Calculated properties

According to SevenNet-l3i5+D3(BJ) (machine-learned potential), the (101) surface of NaTlO2 [I41/amd] (8.5 Å film) has a surface energy γ of 0.8 J/m².

At the PBEsol level, a neutral Be vacancy (10-fold site) in Be17Ta2 [R-3m] (38-atom cell) shows a D(E) averaged from about 0.4 eV below to about 0.4 eV above EF of 0.192 states/eV per atom.

According to r2SCAN, a (10-10) film of Sr2Pt3Zn6 (about 13 Å thick (on the ordered crystal's own axes), with Ag for the outermost Pt) has an E_vac − EF of 3.4 eV.

According to r2SCAN, a neutral B interstitial in YbNi2Ge2 [I4/mmm] (25-atom cell) (remark: doubtful: the average over energy may be far from the value at the Fermi level itself, and can even change the other way) has a D(E) averaged from about 0.4 eV below to about 0.4 eV above EF of 2.321 states/eV per atom.